Crystal & Case & Functional & Remark & Harmonic frequency ω [cm⁻¹] \\
\hline
α-cristobalite SiO2(101) with a single-silanol density of 4.9 nm⁻² & band of the bend of OH bonded to Si (mixed with the Si-O stretch of OH bonded to Si; motion of the slab's own bonds; one mode per cell) at the reacting site before the step O-H* + SiH3(NiPr2) → O-SiH3* + HNiPr2, 1.6 nm² surface cell & r2SCAN+rVV10 & such values missed their lab check in r2SCAN+rVV10 & 983 \\